Calculated properties

Calculations on LiCu₂TaTe₄ (space group P-42m) with r²SCAN+rVV10 yield a net magnetization of 0.00 Bohr magnetons per atom.
With a photodiode's simulation (drift-diffusion from r²SCAN+rVV10 and HSE06, with an input set by hand), we obtain for RhIrSe₃ (space group R-3) (wavelength: 980, thickness: 1500, diameter: 20, bias: 2, gap: HSE06, bands: hse06, electron mobility: 90, hole mobility: 480) (remark: with an input set by hand) a photodiode f_3dB of 12.52 GHz, a quantum efficiency at a wavelength of 980 nm of 100 %, a bandwidth-efficiency product (BEP) of 12.50 GHz and a photocurrent density at saturation of 1540.2 A/cm².
With r²SCAN+rVV10, we obtain for a (10-15) slab of ordered W₀.₅Mo₀.₅TeSe (space group P-6m2) (remark: may be polar) an E_surf of 0.89 J/m^2.
Calculations on Pb₂AlTaO₆ (space group Fm-3m) with DFT-HSE06 yield a calculated band gap Eg of 3.76 eV.
With r²SCAN+U, we obtain for La₃YCr₄O₁₆ (space group P-4) a calculated band gap Eg of 0.27 eV.
Calculations on BaAgO2 (space group P4/mmm) with DFT-r2SCAN yield a ΔR between polarizations at 633 nm of 44 points and a redness minus yellowness (a* − b*) of -7.0.
Calculations on a (0001) slab of Bi₂SbTe₄ (space group R-3m) with r²SCAN+rVV10 yield an E_vac − EF of 4.46 eV.
With r²SCAN+D4, we obtain for Ta₄C₃Se₂ (space group P-3m1) a volume per atom of 14.5 Å3/atom.
With DFT-r2SCAN, we obtain for MnBe₂Al₄ (space group Cmcm) an E_form of 0.02 eV per atom.
Calculations on Ir4Bi3Sb2S3 (space group R3) with r²SCAN+rVV10 yield an E_form of -0.31 eV per atom.
With Boltzmann equation in PET-MAD, on a structure that the potential relaxed and DFT didn't, we obtain for Tl₃SbS₃ (space group R3m) (temperature: 300) a phonon ⟨Γ/ω⟩ at 300 K (MLIP, BTE) of 10.65 %.
Calculations on a (1 0 1) slab of NaCu₂AsSe₄ (space group I-42m) with DFT-r2SCAN yield an IP of 4.65 eV.
Calculations on a (1 1 1) slab of carbon ditelluride (CTe₂) (space group Cmce) with r²SCAN+rVV10 yield an E_surf of 0.15 J/m^2.
Calculations on Sr₂OsMoO₆ (space group P2₁/c) with r²SCAN+U yield a D_calc of 7.29 g/cm^3 and a formation energy ΔEcp relative to the most competing phases of 64 meV per atom.
Calculations on CoBe₄Al (space group F-43m) with DFT-r2SCAN yield a modulus of rigidity (G) of 176 GPa and a Young's modulus of 386 GPa.
Calculations on In₇HfO₁₂ (space group R-3) with phonons alone in r²SCAN, at 300 K yield an electronic mean free path ℓ at T = 300 K calculated with r²SCAN of 26.6 nm.